AK13 gives Ba2ZnTe2F2 (space group P-4m2, no. 115) ([001], [100] shear strain component = +3.38%) a mean high-frequency relative permittivity of 4.789 and a polarization-averaged long-wavelength refractive index of 2.188.
r2SCAN gives PbLaKSeTe2 (space group Cmcm) (remark: doubtful) a mean high-frequency relative permittivity of 6.851 and a polarization-averaged long-wavelength refractive index of 2.618.
r2SCAN gives Na2PtSe2 (space group Cmc2_1, no. 36) a mean high-frequency relative permittivity of 6.589 and a polarization-averaged long-wavelength refractive index of 2.567.
PBEsol gives Al5AsSb4 (space group I-4m2, no. 119) (remark: doubtful) a mean high-frequency relative permittivity of 11.86 and a polarization-averaged long-wavelength refractive index of 3.444.
PBEsol predicts that Rb4OCl2 (space group I4/mmm, no. 139) (remark: doubtful) has a mean high-frequency relative permittivity of 2.728 and a polarization-averaged long-wavelength refractive index of 1.652.
PBEsol+D3(BJ) gives zinc silicate phase II a mean high-frequency relative permittivity of 3.451, a polarization-averaged long-wavelength refractive index of 1.858 and a refractive index difference n_e − n_o of -0.021. Measurements on Zn2SiO4 (rhombohedral, R-3) find a size of the birefringence of 0.02. Measurements on Zn2SiO4 (willemite, R-3) find a refractive index of 1.69 (at 589 nm, single value listed).
r2SCAN+D3(BJ)-ATM predicts that Cs2RbTlCl4 (space group I4/mmm, no. 139) has a mean high-frequency relative permittivity of 2.673, a polarization-averaged long-wavelength refractive index of 1.635 and a refractive index difference n_e − n_o of -0.012.
EV93 gives Na2LiH2At (space group I4/mmm, no. 139) a mean high-frequency relative permittivity of 3.782, a polarization-averaged long-wavelength refractive index of 1.945 and a refractive index difference n_e − n_o of -0.073.
PBEsol gives IrInS (space group Pmn2_1, no. 31) (remark: doubtful) a mean high-frequency relative permittivity of 23.97 and a polarization-averaged long-wavelength refractive index of 4.896.
LDA gives tetragonal PTO a mean high-frequency relative permittivity of 6.565, a polarization-averaged long-wavelength refractive index of 2.562 and a refractive index difference n_e − n_o of -0.087. As measured, it has an electronic permittivity of 6.25 and a refractive index of 2.6977 (at 589 nm).
r2SCAN predicts that Ba2SrY4O9 (space group R3, no. 146) has a mean high-frequency relative permittivity of 3.803, a polarization-averaged long-wavelength refractive index of 1.950 and a refractive index difference n_e − n_o of 0.017.
SG4 gives Bi2TaNbO8 (space group C2, no. 5) a mean high-frequency relative permittivity of 6.595 and a polarization-averaged long-wavelength refractive index of 2.568.
PBEsol predicts that Pb2CdS3 (space group Cmcm, no. 63) (remark: doubtful) has a mean high-frequency relative permittivity of 14.86 and a polarization-averaged long-wavelength refractive index of 3.855.
PBEsol predicts that MgHgS2 (space group Pmc2_1, no. 26) (remark: doubtful) has a mean high-frequency relative permittivity of 6.211, a mean κ_lat (T = 300 K) of 2.096 W/m-K, a mean κ_lat of the monoisotopic crystal at T = 300 K of 2.119 W/m-K and a polarization-averaged long-wavelength refractive index of 2.492.
r2SCAN+D3(BJ)-ATM predicts that Sc3CuO6 (space group P-1, no. 2) (biaxially strained by +1.5% in the (010) plane) (remark: doubtful) has a mean high-frequency relative permittivity of 6.056 and a polarization-averaged long-wavelength refractive index of 2.461.
PBEsol predicts that BeHgS2 (space group Cm, no. 8) (biaxially strained by -0.75% in the (001) plane) (remark: doubtful) has a mean high-frequency relative permittivity of 7.613 and a polarization-averaged long-wavelength refractive index of 2.759.
r2SCAN predicts that CuGeNO (space group Pmc2_1, no. 26) has a mean high-frequency relative permittivity of 5.137 and a polarization-averaged long-wavelength refractive index of 2.267.
HLE16 predicts that Fr2ZnCdI6 (space group P-3m1, no. 164) has a mean high-frequency relative permittivity of 3.106, a polarization-averaged long-wavelength refractive index of 1.762 and a refractive index difference n_e − n_o of 0.078.
r2SCAN gives Rb2CdZrO4 (space group I-4, no. 82) a mean high-frequency relative permittivity of 3.107, a polarization-averaged long-wavelength refractive index of 1.763 and a refractive index difference n_e − n_o of -0.043.
PBEsol predicts that Hg2SiTe4 (space group I-42m) (remark: doubtful) has a mean high-frequency relative permittivity of 12.29, a mean κ_lat (T = 300 K) of 1.102 W/m-K, a κ_L perpendicular to c at 300 K of 1.021 W/m-K, a c-axis lattice thermal conductivity at 300 K of 1.263 W/m-K, a mean κ_lat of the monoisotopic crystal at T = 300 K of 1.116 W/m-K and a polarization-averaged long-wavelength refractive index of 3.505.
r2SCAN+D4 predicts that MgCdF4 (space group I41md) has a mean high-frequency relative permittivity of 2.206, a polarization-averaged long-wavelength refractive index of 1.485 and a refractive index difference n_e − n_o of 0.027.
r2SCAN gives InGaAs2O8 (space group C2, no. 5) a mean high-frequency relative permittivity of 2.867 and a polarization-averaged long-wavelength refractive index of 1.693.
r2SCAN+D3(BJ) predicts that Ba3La2Y2O9 (space group R3, no. 146) has a mean high-frequency relative permittivity of 3.928, a polarization-averaged long-wavelength refractive index of 1.982 and a refractive index difference n_e − n_o of 0.026.
PBEsol predicts that Mg2AlNbO6 (space group Fm-3m, no. 225) has a mean high-frequency relative permittivity of 4.725, an energy at which optical absorption first reaches 10 per micrometre of 3.531 eV, a reflectivity at 589 nm of 17.31 %, a refractive index n (λ = 589 nm) of 2.425, an imaginary refractive index (589 nm) of 0.001 and a refractive index n (λ = 193 nm) of 1.461.
r2SCAN gives ZrTi2Ni3Si3 (space group P3m1) (remark: doubtful) a mean high-frequency relative permittivity of 19.16 and a polarization-averaged long-wavelength refractive index of 4.378.
r2SCAN+D4 gives SrGa4Se7 (space group C2/c, no. 15) a mean high-frequency relative permittivity of 5.933 and a polarization-averaged long-wavelength refractive index of 2.436.
r2SCAN predicts that Rb2HfBrI5 (space group I4mm) has a mean high-frequency relative permittivity of 3.677, a polarization-averaged long-wavelength refractive index of 1.917 and a refractive index difference n_e − n_o of -0.039.
r2SCAN+D3(BJ)-ATM predicts that K3AuSe2 (space group R-3c, no. 167) has a mean high-frequency relative permittivity of 3.548, a polarization-averaged long-wavelength refractive index of 1.884 and a refractive index difference n_e − n_o of 0.378.
r2SCAN predicts that orthorhombic MgGeN2 (space group Pna21) has a mean high-frequency relative permittivity of 4.641 and a polarization-averaged long-wavelength refractive index of 2.154.
r2SCAN predicts that BaZrN2 (space group P4/nmm, no. 129) (under 16 GPa) (remark: doubtful: two programs disagree under PBEsol) has a mean high-frequency relative permittivity of 7.188 and a polarization-averaged long-wavelength refractive index of 2.681.
PBEsol gives CaB2Se4 (space group Cccm) (on the lattice of CaB2S4) (remark: doubtful) a mean high-frequency relative permittivity of 7.783 and a polarization-averaged long-wavelength refractive index of 2.790.
LDA predicts that AlHBr (space group Immm, no. 71) (constrained to the TlHBr lattice) has a mean high-frequency relative permittivity of 4.759 and a polarization-averaged long-wavelength refractive index of 2.182.